| crystal | space group | case | functional | remark | result |
|---|---|---|---|---|---|
| GaN | - | magnesium–magnesium defect pair (MgGa–MgGa), ground-state configuration in each charge state | HSE06 | the pair may not be bound; not checked against measurements | relaxation volume in charge state -2 with the Fermi level at the valence band maximum 6.6 Å³; relaxation volume in charge state -2 with the Fermi level at the conduction band minimum -5.6 Å³; ∂E^f/∂ε$_{biax}$, (001) plane, tensile ε > 0, q = -2, E$_{F}$ = VBM -107 meV/%; dE_f/dε for uniaxial stress ∥ [100] (ε > 0 in tension, q = -2, E$_{F}$ = E$_{VBM}$, min. over orientations) -37 meV/%; maximum strain derivative of the defect formation energy over orientations, uniaxial tension along [100], charge state -2, Fermi level at the VBM -35 meV/% |
| monoclinic Ga$_{2}$O$_{3}$ | - | zinc–hafnium defect pair (ZnGa–HfGa), ground-state configuration in each charge state | HSE06 | not checked against measurements | relaxation volume in charge state +1 with the Fermi level at the valence band maximum 11.9 Å³; relaxation volume in charge state +1 with the Fermi level at the conduction band minimum 19.3 Å³ |
| CuAu-type InGaAs$_{2}$ | - | tellurium–carbon defect pair (TeAs–CAs), ordered alloy, lowest-energy configuration for each charge state | DD-r²SCAN | not checked against measurements | defect relaxation volume for q = 0 -15.4 Å³; slope of the defect formation energy versus biaxial strain in the (001) plane (tensile positive) for charge state 0 53 meV/%; formation energy change per unit tensile strain under uniaxial stress along [100] (tetragonal axes), lowest value over orientations, q = 0 21 meV/%; maximum strain derivative of the defect formation energy over orientations, uniaxial tension along [100] of the tetragonal cell, charge state 0 31 meV/% |
| GaSb | - | tellurium–silicon defect pair (TeSb–SiSb), ground-state configuration in each charge state | DD-r²SCAN | not checked against measurements | defect relaxation volume for q = 0 -11.4 Å³; slope of the defect formation energy versus biaxial strain in the (001) plane (tensile positive) for charge state 0 45 meV/%; dE_f/dε for uniaxial stress ∥ [110] (ε > 0 in tension, q = 0, min. over orientations) 21 meV/%; maximum ∂E$_{form}$/∂ε over orientations, uniaxial tension along [110] with lateral relaxation, charge state 0 23 meV/% |
| HfO2 | Pca21 | N on O's site next to Sr on Hf's site, in its lowest form at each charge | DD-r²SCAN | not checked against measurements | relaxation volume in charge state -1 with the Fermi level at the valence band maximum 13.6 Å³; relaxation volume in charge state -1 with the Fermi level at the conduction band minimum 11.8 Å³; ∂E^f/∂ε$_{biax}$, (001) plane, tensile ε > 0, q = -1, E$_{F}$ = VBM -213 meV/%; dE^f/dε under [100] uniaxial tension, charge state -1, E$_{F}$ = E$_{V}$ -81 meV/% |
| α-quartz SiO2 | P3221 | vacancy of Si next to interstitial H, in its lowest form at each charge | r2SCAN | depends on the cell's size; not checked against measurements | defect relaxation volume for q = 0 1.4 Å³ |
| Cu2O | Pn-3m | Zn on Cu's site next to Zn on Cu's site, in its lowest form at each charge | r2SCAN | the pair may not be bound; not checked against measurements | relaxation volume in charge state +2 with the Fermi level at the valence band maximum 1.9 Å³; relaxation volume in charge state +2 with the Fermi level at the conduction band minimum 7.8 Å³; min. slope of formation energy vs. (001) biaxial tensile strain across orientational variants of the defect, q = +2, E$_{F}$ = VBM -25 meV/%; maximum dE_f/dε over defect orientations for biaxial tensile strain in the (001) plane, q = +2, E$_{F}$ at the VBM 7 meV/%; dE_f/dε for uniaxial stress ∥ [110] (ε > 0 in tension, q = +2, E$_{F}$ = E$_{VBM}$, min. over orientations) -7 meV/%; maximum strain derivative of the defect formation energy over orientations, uniaxial tension along [110], charge state +2, Fermi level at the VBM 1 meV/% |
| hexagonal La2O3 | P-3m1 | Hf on La's site next to interstitial O, in its lowest form at each charge | r2SCAN | not checked against measurements | relaxation volume in charge state +1 with the Fermi level at the valence band maximum 3.2 Å³; relaxation volume in charge state +1 with the Fermi level at the conduction band minimum 3.5 Å³; ∂E^f/∂ε$_{biax}$, (001) plane, tensile ε > 0, q = +1, E$_{F}$ = VBM 81 meV/%; dE_f/dε for uniaxial stress ∥ [100] (ε > 0 in tension, q = +1, E$_{F}$ = E$_{VBM}$, min. over orientations) -30 meV/%; maximum strain derivative of the defect formation energy over orientations, uniaxial tension along [100], charge state +1, Fermi level at the VBM 76 meV/% |
| cubic Y$_{2}$O$_{3}$ | Ia$\bar{3}$, No. 206 | vacancy–zirconium defect pair (VY–ZrY), at the lowest point of the migration energy curve | r2SCAN | a rival form or path lies close; not checked against measurements | relaxation volume in charge state -2 with the Fermi level at the valence band maximum 3.1 Å³; relaxation volume in charge state -2 with the Fermi level at the conduction band minimum -5.6 Å³ |
| HfZrO$_{4}$ | Pc, No. 7 | tantalum–fluorine defect pair (TaHf–FO), ordered alloy, lowest-energy configuration for each charge state | r2SCAN | not checked against measurements | relaxation volume in charge state -2 with the Fermi level at the valence band maximum 3.7 Å³; relaxation volume in charge state -2 with the Fermi level at the conduction band minimum -0.4 Å³; ∂E^f/∂ε$_{biax}$, (001) plane, tensile ε > 0, q = -2, E$_{F}$ = VBM 10 meV/%; dE^f/dε under [100] uniaxial tension, charge state -2, E$_{F}$ = E$_{V}$ 67 meV/% |
| zinc-blende BAs | - | silicon–beryllium defect pair (SiB–BeB), ground-state configuration in each charge state | HSE06 | not checked against measurements | defect relaxation volume for q = 0 18.9 Å³; lowest (most negative or least positive) strain derivative of the formation energy among defect orientations, (001) biaxial tension, q = 0 -267 meV/%; biaxial strain coefficient of the defect formation energy ((001) plane, tensile positive), highest value over all orientations, charge state 0 -253 meV/%; dE_f/dε for uniaxial stress ∥ [110] (ε > 0 in tension, q = 0, min. over orientations) -132 meV/%; maximum ∂E$_{form}$/∂ε over orientations, uniaxial tension along [110] with lateral relaxation, charge state 0 -118 meV/% |
| α-Al2O3 | R-3c | C on O's site next to Zr on Al's site, in its lowest form at each charge | r2SCAN | not checked against measurements | defect relaxation volume for q = 0 15.7 Å³ |